{"formula": "gaseous BCl(PH3)", "case": "name: chloro(phosphine)boron", "xc": "binary-encounter-Bethe (BEB) theory on G0W0 levels//ωB97X-D3(BJ)", "remark": "this method missed its lab check; a ground state's spin is unsure", "peak value of the total electron ionisation cross-section Q_ion [Å²]": 10.7}